BaAu₂Ga₂ (space group I4/mmm), Pd substituting for Au, 1 in 10 | r²SCAN | ΔE_sub -0.1 eV
ordered Ta₀.₅Nb₀.₅P (space group C2), Mo substituting for Ta (site 2 of 2), 1 in 9 | MACE-MPA-0 (machine-learned potential) | ΔE_sub 0.6 eV